formula; symmetry; system; method; remark; result
Ti substituting for Si at the coincidence interface of C54 TiSi2(001) with Ta-terminated WC-type TaN(0001); -; antisite density one per 1.38 nm², 7:19 coincidence cell, 4.2° rotation, TaN strained by -1.2% and -1.8%, cell setting with a shortest and c longest; GGA-PBEsol; "the same calculation in r2SCAN missed its lab check; an idealized interface, with no sites tried inside the TaN; the conductor would break within itself first"; Rice–Wang change in the work of separation per antisite atom on the TaN fracture surface (negative if embrittling) 0.87 eV
W(110) (clean surface); -; "reaction C2H5S* → C2H5* + S* at a full inhibitor layer of diethyl sulfide (bound by Et2S → C2H5S* + C2H5*; 2.7 per nm²), slab cell with a surface area of 1.48 nm²"; transition-state theory on optB88-vdW//r2SCAN+rVV10; r2SCAN+rVV10 missed its lab check on layers' densities and losses; "kB T² d ln k_fwd/dT at 250 °C 0.24 eV; log10 of the forward rate constant in s⁻¹ at 250 °C 10.9; lg(rf / s⁻¹) per site, reverse reaction excluded, T = 250 °C 10.9"
intermetallic PdAl₂; Fm3̄m, no. 225; structure optimized with r2SCAN; r2SCAN + Boltzmann transport with a constant mean free path; this method missed its lab check; "apparent carrier conc. n_Hall at 295 K (from magnitude of avg. RH) 11.7 ×10²² cm⁻³; carrier Hall mobility normalised to a mean free path of 1 nm at 295 K 0.680 cm² V⁻¹ s⁻¹"
AlH₂I* → AlH₂* + I* on Mo(110); -; -; harmonic transition-state theory on optB88-vdW//rev-vdW-DF2; "the same calculation in rev-vdW-DF2 missed its lab check on barriers; a bond is so stretched that an adsorbate may be little more than its pieces"; "log10 of the forward rate constant in s⁻¹ at 200 °C 11.8; log10 of the forward rate constant in s⁻¹ at 300 °C 11.9; log10 of the forward rate constant in s⁻¹ at 400 °C 11.9"
Mg at the Σ3 symmetric tilt boundary with (111) boundary plane and [11̄0] tilt axis in fcc Cu; -; solute coverage of one atom per 0.66 nm²; r²SCAN; this method missed its lab check; ΔE_seg for the most stable segregation site, bulk Cu substitutional reference (negative = attractive) 0.00 eV
amorphous Al₂O₃ with 7.2×10¹⁴ OH/cm²; -; "reaction MoCl5 → MoCl4* + Cl* at a full inhibitor layer of benzenethiol (bound by PhSH + OH* → C6H5S* + H2O; 2.7 per nm²), less one molecule per cell,, 1.11 nm² periodic slab, gas held at 10 Pa"; transition-state theory on optB88-vdW//r2SCAN+rVV10; "not checked against measurements; one patch of a glass that a learned potential made; the product can fall back, so it assumes a further step that takes 1 s; the slab has a lower form; with estimated vibrations"; "lg(r_net / s⁻¹) per site, competing pathways excluded, T = 250 °C -4.0; lg(r_net / s⁻¹) per site, competing pathways excluded, T = 400 °C -5.0; lg(r_net / s⁻¹) per site, competing pathways excluded, T = 550 °C -6.6"
hydroxylated wurtzite ZnO(0001) with a bridging OH density of 5.6 × 10¹⁴ cm⁻²; -; "O atom (in C2H5O3Zn; bonded to H and O; accepting an H bond from O, donating an H bond to O) of the adsorbed product of the step O-ZnEt* + O3 → O-Zn(CH2CH2-OOOH)* (earlier: ZnEt2 binds at O-H and loses Et as C2H6), surface coverage 0.92 nm⁻²"; HSE06 ΔSCF on r2SCAN+rVV10 geometries; "not checked against measurements; the slab has an unscreened polarization field; the product may have lower forms; less sure, as electrons probably drifted into a level that the hole pulls down"; O 1s core-level shift with respect to O bound to another O in gaseous O₃ -5.64 eV
adsorbed CH₃CHCH₃ on Si–Ti-terminated C54-TiSi₂(131) (lattice constants ordered a < b < c); -; -; RPBE//rev-vdW-DF2; the same calculation in rev-vdW-DF2 missed its lab check; E_form using CH₄ gas and H₂ gas as references 2.26 eV
GaAs(110), with one OH on each top Ga and one H on each top As; -; band of the bend of AsH bonded to three Ga (12 modes per cell), 1.4 nm² cell; rev-vdW-DF2; not checked against measurements; infrared intensity per cell for polarization perpendicular to the surface 1.1 km/mol
KTaO₃ (perovskite); -; (001)-oriented film under -3% biaxial strain, space group P4mm, pseudocubic axes with a ≤ b, single domain, 0 K, constant strain; r2SCAN+rVV10 with PBEsol's Born charges and ε∞; "this method missed its lab check; functionals give different space groups; r2SCAN+rVV10 missed a lab check of how strain shifts anatase's soft mode; the soft mode is very sensitive to the pseudopotentials"; "field-induced polarization perpendicular to the film at 1 MV/cm, for the softer field polarity 1.39 μC/cm2; electrostatic energy density stored at 1 MV/cm in the dielectrically softer direction along the film normal 0.71 J/cm³"
gas-phase dissociation Rh(hfac) → Rh + hfac; -; hfac: hexafluoroacetylacetonato; r2SCAN-D4//ωB97X-D3(BJ); "not checked against measurements; a ground state's spin is unsure; an atom's spin-orbit lowering may be too small"; D_0 3.77 eV
Ir single atom on defective free-standing 1H-MoTe₂ monolayer with one missing Mo atom; -; -; r2SCAN+rVV10; this method missed its lab check; "E_sheet + E_free atom − E_sheet+atom at the most stable site 9.76 eV; energy of the transition state for crossing the sheet, with the free atom as zero -4.98 eV; formation energy at the most stable site, referenced to bulk Ir -2.17 eV; ETS for penetration vs. bulk Ir 2.60 eV; energy change from an adatom on the pristine sheet to the most stable site -6.31 eV; saddle-point energy for permeation through the sheet, relative to an adatom on the pristine sheet -1.53 eV"
InGaZnO₄ (indium gallium zinc oxide); P2/m, no. 10; hydrogen interstitial adjacent to a vacant gallium site, Ga and Zn ordered in rows, charge -2, atom: O with 1 Ga at 1.81 Å and 2 Zn at 1.90 to 2.02 Å, 2.1 Å from the defect; HSE06 ΔSCF on r2SCAN geometries; such values missed their lab check; "ΔEB(O 1s) relative to the same site in the perfect lattice -1.83 eV; O 1s BE shift referenced to the mean over O sites in the pristine host -1.56 eV"
a-In–Ga–Zn–O with cation ratio In:Ga:Zn = 1:1:2; -; "Ga atom (bonded to 4 O; 3.99 Å from the defect) at an O vacancy (charge 0; the missing O was bonded to 1 In and 2 Zn; nearest metals In at 1.8 Å, Zn at 1.8 Å, Zn at 2.2 Å, Zn at 2.8 Å and In at 3.4 Å)"; r²SCAN; "such values missed their lab check; a learned potential made the glass; the sign means little, as η is near 1"; "⁷¹Ga quadrupolar coupling constant C_Q -13.7 MHz; electric field gradient asymmetry parameter 0.95"
Ru(0001), with a quarter layer of O in hcp hollows (2×2); -; "O atom (in O2; bonded to O, and to 2 Ru of the surface) of reacted O3 (split into O (on Ru) and O2 (on Ru)), coverage 0.99 per nm²"; r2SCAN ΔSCF on r2SCAN+rVV10 geometries; "not checked against measurements; other products may be lower"; "core-level O 1s binding-energy shift (relative to O bonded to 2 O in gaseous O3, after adding the adsorbate-free surface's work function) -10.91 eV; initial-state part of the O 1s shift (relative to O bonded to 2 O in gaseous O3, after adding the adsorbate-free surface's work function) -5.29 eV; final-state (screening) part of the O 1s shift (relative to O bonded to 2 O in gaseous O3, after adding the adsorbate-free surface's work function) -5.62 eV"
a free-standing (001) film of 4 cation layers cut from polar orthorhombic (Pca21) ZrO2; -; polar axis c, with 2 H2O taken up on each face per 27 Å² cell, faces named by its polarization as cut; r2SCAN on r2SCAN+rVV10 geometries; not checked against measurements; energy of the uncleaved crystal above the bulk monoclinic phase (space group P21/c) 50.0 meV per cation